Calculated properties

- V_O defect in amorphous In-Ga oxide, In/Ga = 2/1, 180-atom model no. 3: DD-PBE0 (remark: a learned potential made the glass; not checked against measurements) long-range migration barrier from the deepest site (charge +2) 1.36 eV
- Al_Hf at the 180° domain wall on (010) in polar orthorhombic HfO$_{2}$ (space group Pca2_1), with the tetragonal pattern reversed and the polar layers in register, which is locally Pbca, at +1% biaxial strain across the polar axis, charge -1, defect at (0, 0, 0) of the non-polar parent's cell, one defect per 53 Å² of wall, wall moving with oxygen crossing the cation plane: LDA on r2SCAN+rVV10 geometries (remark: not checked against measurements) barrier for the same area of wall without the defect 0.855 eV
- otherwise clean Si(001)-2×1 with one Sn atom at the nearest like top-layer site not bonded to the site, reaction Cl* + H* → HCl(g) (recombinative desorption) at neighbouring atoms of two dimers in one row (Si-Cl and Si-H), surface supercell of 2.36 nm²: transition-state theory on RPBE//r2SCAN+rVV10 (remark: r2SCAN+rVV10 missed its lab check on barriers; a state with two lone dangling bonds may have a lower, spin-polarized form; the products lie above the transition state; the saddle may be that of another motion) log10 of the rate constant of crossing the barrier in s⁻¹ (400 °C) -0.5, log10 of the rate constant of crossing the barrier in s⁻¹ (600 °C) 3.0, log10 of the rate constant of crossing the barrier in s⁻¹ (800 °C) 5.2, log10 of the rate constant of crossing the barrier in s⁻¹ (1000 °C) 6.7
- reaction Ru(EtCp)2(g) + 1/2 [Al(N(CH3)2)3]2(g) → RuAl(s) + 47/20 cyclo[C(CHCH3)CHCHCHCH](g) + 11/20 CH3NCH2(g) + 49/20 HCN(g) + 6 H2(g): ωB97M-V with measured sublimation enthalpies and rev-vdW-DF2's formation energy of the solid (remark: this method missed its lab check) reaction enthalpy at 298 K 8.91 eV
- amorphous phase of In-Ga-Zn-O with 3:1:2 cation stoichiometry, O atom (bonded to 3 Ga; 3.70 Å from the defect) at interstitial H (charge +1; as a hydroxyl; nearest metals Zn at 2.4 Å, In at 2.5 Å, In at 2.7 Å, Ga at 3.0 Å and In at 3.0 Å): LAK on r2SCAN geometries (remark: such values missed their lab check; a learned potential made the glass) quadrupole coupling C_Q of ¹⁷O 5.72 MHz
- a free-standing (10-11) film of 4 cation layers cut from hexagonal (P-3m1) La2O3, indexed on a 3.9 × 3.9 × 6.1 Å cell, bare: r2SCAN+rVV10 (remark: not checked against measurements) surface energy (mean of both faces) 1.50 J/m², energy relative to the bulk hexagonal (P-3m1) phase 641.8 meV per cation, magnitude of the difference between its faces' vacuum levels 0.01 eV
- amorphous GaZnO_x (Ga/Zn = 1/5), Zn atom (bonded to 4 O; 3.17 Å from the defect) at interstitial H (charge +1; as a hydroxyl; nearest metals Zn at 2.3 Å, Zn at 2.4 Å, Zn at 2.5 Å, Zn at 2.7 Å and Zn at 3.0 Å): r2SCAN meta-GGA (remark: not checked against measurements; a learned potential made the glass; without the cell's charged background, about 0.2 eV higher per unit of positive charge; with the core hole its sign may differ) initial-state Zn 1s binding-energy shift (relative to its element's mean in the defect-free film) -0.34 eV, initial-state Zn 1s binding-energy shift (relative to the same atom without the defect) 0.04 eV
- hexagonal NbSi$_{2}$ (P6$_{2}$22), V$_\text{Nb}$: r2SCAN + defect scattering theory (remark: not checked against measurements) residual resistivity in the dilute limit (averaged over directions) 75.2 μΩ cm per at.%, residual resistivity in the dilute limit (along a) 94.6 μΩ cm per at.%, residual resistivity in the dilute limit (along c) 36.3 μΩ cm per at.%
- reaction HCl* → Cl* + H* on Al-terminated θ-CuAl2(001) precovered with 9.6 Cl per nm², A = 1.46 nm²: harmonic transition-state theory on RPBE//rev-vdW-DF2 (remark: the surface itself rearranges; the layer has a lower arrangement that the search missed; may include a further rebuilding of the surface) log10 of the forward rate constant in s⁻¹ (200 °C) 3.3, log10 of the forward rate constant in s⁻¹ (300 °C) 4.8, log10 of the forward rate constant in s⁻¹ (400 °C) 5.8
- the transition state of the gas-phase oxidative addition Co(CO)3 + CH3CH2I → Co(C2H5)I(CO)3, doublet path: ωB97X-D3(BJ) C-I distance (breaking bond) 2.50 Å, C-I Mayer bond order (breaking bond) 0.55, Co-C distance (forming bond) 2.17 Å, Co-C Mayer bond order (forming bond) 0.50, Co-I distance (forming bond) 2.51 Å, Co-I Mayer bond order (forming bond) 0.66
- elementary step CH$_{3}$CHC(O)CHCHCCH* + * → CH$_{2}$CHC(O)CHCHCCH* + H* on Mo(110): rev-vdW-DF2 C-H distance in the transition state (breaking bond) 1.50 Å, magnitude of the transition state's imaginary frequency (rigid slab) 978 cm-1, net Bader charge on the adsorbate in the transition state -2.39 e, zero-point correction to the forward barrier -0.10 eV
- diamond cubic Si (Fd-3m), N on Si's site next to a vacancy of Si, net spin 1 μB at charge 0 and 0 μB at charge -1: r2SCAN meta-GGA (remark: the spin is unsure; such energies were too low in their lab check) vertical photoionization energy (electron release from charge -1) 0.43 eV, vertical emission energy if radiative (hole capture at charge -1) 0.35 eV
- wurtzite ZnO (P63mc), F on O's site next to a vacancy of Zn, charge 0, spin 1/2, about C1 symmetry, nucleus: O with 4 Zn at 1.96 to 1.99 Å, 3.02 Å from the atom with the most spin: HSE06 hybrid DFT net p spin on the atom (in its PAW sphere) 0.027 electrons
- α-cristobalite SiO$_{2}$(101) with 4.9 Q³ silanols/nm², S atom (in CH3O3S; bonded to 3 O and C) of the adsorbed product of the step OH* + MeSO3H → O3SMe* + H2O, 0.61 nm⁻² coverage: r2SCAN+rVV10 (remark: the product may have lower forms) shortest bond length S-O 1.42 Å, longest bond length S-O 1.57 Å, bond length S-C 1.76 Å, height above the adsorbate-free surface's top heavy atom 1.4 Å
- O vacancy in an a-HfO$_{2}$ stack contacted on both sides by TiN(001) electrodes, mixed Hf/Ti site (2 Hf, 1 Ti), 2.0 Å from the electrode's outermost plane at interface 1, 8.6×10¹³ cm⁻²: DFT (PBEsol) (remark: one site in one model; only its sign was checked against measurements) shift of the electron barrier (positive if the effective work function rises) -0.04 eV
- CH$_{3}$CHCH$_{2}$* → CH$_{2}$CHCH$_{2}$* + H* on the Si-terminated CoSi$_{2}$(111) surface: RPBE//rev-vdW-DF2 (remark: not checked against measurements) reaction energy (each species adsorbed separately) -0.01 eV